Calculated properties

r²SCAN predicts that a (0001)-oriented trigonal Pb2Ti12W6N21 surface (space group P-3) has a WF of 2.5 eV.
r2SCAN+rVV10 gives the (011) surface of AcCu3 (space group Pnma) a WF of 2.5 eV.